HfZrO4 (Pc), Fe on Hf's site, polar orthorhombic phase, Hf and Zr in alternate (001) planes, charge 0, spin 3, about C1 symmetry, nucleus: Zr with 7 O at 2.02 to 2.29 Å, 3.69 Å from the atom with the most spin; hybrid DFT (HSE06) (remark: hardly checked against measurements for such a metal; a lower, rearranged state exists; the isotropic part lacks core polarization); Zr-91 spin-dipolar hyperfine constant A_dip (A∥ = A_iso + 2A_dip): -0.26 MHz
an O vacancy in amorphous In-Zn oxide (In:Zn = 1:2), 156-atom sample no. 7; HSE06 (relaxed in HSE06) + transition-state theory with r2SCAN prefactors (remark: a learned potential made the glass; not checked against measurements); log₁₀ D_q (cm² s⁻¹), q = +2, at 100 °C: -16.8; log₁₀ D_q (cm² s⁻¹), q = +2, at 200 °C: -13.7; log₁₀ D_q (cm² s⁻¹), q = +2, at 300 °C: -11.6; log₁₀ D_q (cm² s⁻¹), q = +2, at 400 °C: -10.1